First-principles data

According to LAK on r2SCAN geometries, an O atom (bonded to 2 In, 1 Ga and 1 Zn; 2.86 Å from the defect) at an O vacancy holding two H (charge 0; as two H on metals; the missing O was bonded to 3 In and 1 Ga; nearest metals Ga at 1.7 Å, In at 2.1 Å, In at 2.3 Å, In at 2.6 Å and Zn at 3.4 Å) in a-InGaZnO$_4$ (remark: such values missed their lab check; a learned potential made the glass; the sign means little, as η is near 1) has a C_Q(¹⁷O) of 1.95 MHz.